| compound | system | functional | remark | result |
|---|---|---|---|---|
| 5-layer stack of MoS2 in AbA BcB CaC AcA CaC stacking | stacking listed bottom to top, anions in uppercase | rev-vdW-DF2 with spin-orbit coupling | not checked against measurements | conduction band minimum relative to the vacuum above (at 0.53 of the way from Γ to K) -4.638 eV; share of the conduction band minimum on layer 1 from the bottom 25 %; share of the conduction band minimum on layer 2 from the bottom 34 %; share of the conduction band minimum on layer 3 from the bottom 24 %; share of the conduction band minimum on layer 4 from the bottom 12 %; share of the conduction band minimum on layer 5 from the bottom 4 % |
| a-Si₃N₄ with an areal density of 4.3 per nm² for NH₂ and 4.3 per nm² for NH | reaction [C2H4S2]H* + HfCl4 → [C2H4S2]HfCl3* + HCl at a full inhibitor layer of 1,2-ethanedithiol (bound by ethanedithiol + NH2* → C2H5S2* + NH3; 3.4 per nm²), less one molecule per cell,, A = 1.16 nm², P = 10 Pa | transition-state theory on r²SCAN+rVV10 | not checked against measurements; a lower path may exist; its edge-sharing tetrahedra may be unusually reactive; one patch of a glass that a learned potential made; the reference layer relaxed to a lower form; the slab has a lower form; with estimated vibrations | log10 of the net rate per site in s⁻¹, ignoring competing reactions (150 °C) -3.9; log10 of the net rate per site in s⁻¹, ignoring competing reactions (250 °C) -2.7; log10 of the net rate per site in s⁻¹, ignoring competing reactions (350 °C) -2.3 |